Calculated properties

With r²SCAN, we obtain for Np2CdLiO8 (space group C2/m, monoclinic) a modulus of the Np atomic spin moment with SO coupling of 0.38 μ_B and a total spin moment (SOC included) of 0.85 μB per formula unit.

With r²SCAN, we obtain for AlTi4GeN2 (space group P-6m2, hexagonal) a volume of 13 A^3/atom.

Calculations on CaIrZnAl (space group Cmc21) with r²SCAN yield an unscreened Drude plasma energy of 4.29 eV, a minimum unscreened plasma energy over polarizations of 1.93 eV, a lowest plasmon energy ħω_pl of 13.58 eV, a plasmonic quality factor −ε1/ε2 at 633 nm of 0.13, a solar absorptance of an opaque sample of 40 % and a light transmittance τv of a 10 nm layer of 27 %.

With r2SCAN+U, we obtain for TiPuF7 (space group P21, monoclinic) an average QTAIM atomic volume of Pu of 17.7 Å³, an average QTAIM atomic volume of Ti of 6.5 Å³ and an average QTAIM atomic volume of F of 15.2 Å³.